Calculated properties

At the r2SCAN meta-GGA level, the (10-10) surface of La3NiIr2Zn3 intermetallic (#189) (outermost layer Zn, subsurface LaNiZn) shows a WF of 3.54 eV.
According to r2SCAN meta-GGA, the (0001) surface of zirconium oxide (Zr3O) (#182) (outermost layer O, subsurface 3 Zr) has a WF of 3.92 eV.
According to r2SCAN meta-GGA, the (100) surface of NpBe13 intermetallic (#226) (outermost layer Np, subsurface 2 Be) has a WF of 2.36 eV.
According to r2SCAN meta-GGA, the (11-20) surface of samarium manganese phosphide (Sm2Mn12P7) (#174) (outermost layer Sm (out of Sm2P), subsurface P) has a WF of 3.03 eV.